First-principles data

Q: What does DFT-r2SCAN give for the (10$\bar{1}$0) face of SrMgAl$_4$ (P6/mmm) (8.0 Å slab)?
A: The avg. NN distance r$_{NN}$ is 2.820 angstrom, the slab thickness between the outermost nuclei is 6.661 angstrom and the shortest interatomic distance is 2.585 angstrom.